Simulation summary

At the r²SCAN level, ZnTiN2 (space group Cc) shows a magnetic moment per atom of 0.00 Bohr magnetons per atom.
According to r2SCAN+rVV10, LaTiSbS6 (space group P21/c) has a magnetic moment per atom of 0.00 Bohr magnetons per atom.
At the r2SCAN+rVV10 level, CrGaGeS$_5$ (space group Cmc2$_1$) shows a magnetic moment per atom of 0.00 Bohr magnetons per atom.
According to r²SCAN, ZnBaO (space group P4/nmm) has a magnetic moment per atom of 0.00 Bohr magnetons per atom.
At the r²SCAN level, NaSr3RuO6 (space group R-3c) shows a magnetic moment per atom of 0.00 Bohr magnetons per atom.
At the r2SCAN+rVV10 level, ArSe2 (space group P6/mmm) shows a magnetic moment per atom of 0.00 Bohr magnetons per atom.
According to r²SCAN, HfTi4N (space group C2/c) has a magnetic moment per atom of 0.00 Bohr magnetons per atom.
At the r²SCAN level, Ge$_2$IrO$_6$ (space group P2$_1$/c) shows a magnetic moment per atom of 0.00 Bohr magnetons per atom.